At the LAK on r2SCAN geometries level, a Zn atom (bonded to 4 O; 3.67 Å from the defect) at an O vacancy (charge +2; the missing O was bonded to 2 In and 1 Zn; nearest metals In at 2.2 Å, In at 2.4 Å, Zn at 2.6 Å, Zn at 3.7 Å and Zn at 3.7 Å) in InGaZnO4 (amorphous, low density, 5.53 g/cm³) (remark: such values missed their lab check; a learned potential made the glass) shows a ⁶⁷Zn C_Q of -21.3 MHz.